| compound | system | functional | remark | shortest titanium-aluminum distance [Å] | min. Ti-Ti interatomic distance, d_min [Å] | GB expansion along the plane normal, referenced to the clean GB [Å] |
|---|---|---|---|---|---|---|
| Ti at the Σ3 (111)[1-10] symmetric tilt grain boundary (coherent twin) in fcc Al | substituting for Al, 7.24 solute atoms per nm² | DFT (r2SCAN) | the solute's site lies off the boundary plane | 2.80 | 2.82 | -0.02 |